Crystal	Symmetry	Method	Result
magnesium cobalt oxide Mg<sub>3</sub>CoO<sub>4</sub>	Cmmm, no. 65	HSE06	highest Co on-site moment magnitude within atom-centered spheres 2.63 μ_B
LaB<sub>2</sub>C<sub>2</sub>	I4/mcm, no. 140	r2SCAN	absorptive part of the interband relative permittivity at 3 eV 6.2; absorptive part of the interband relative permittivity at 5 eV 5.6